The (11-20) facet of Ba2CdZnO2S2 (P3m1) (10.2 Å film) was studied in PBEsol, where its electron affinity equals 2.2 eV.
Within mBEEF, the neutral sulfur vacancy (VS) (site 4 of 8) in NbW2SnS8 (P3m1) (36-atom cell) is found to have a density of states within about 0.4 eV of the Fermi level of 0.136 states/eV per atom.
Within OFR2, a neutral tungsten antisite on the chromium site (WCr) in WCr2BiO8 (Cmmm) (24-atom cell, from the pure elements) (remark: doubtful: it includes the strain energy of another functional's geometry) is found to have a defect formation energy of -0.2 eV.
Pt5Ni7 (C2/m) was studied in HSE06, where its theoretical band gap equals 0.0 eV.